Simulation summary

GFN1-xTB (tight binding) predicts that Al7InP5As3 in Cm, #8 has a softest optical mode frequency at q = 0 (negative if unstable) of 43.95 cm^-1.

MACE-MPA-0 (machine-learned potential) gives AlInN2 in Pna2_1, #33 (+2% uniaxial strain along [010]) a V/N of 13.1 Å³/atom.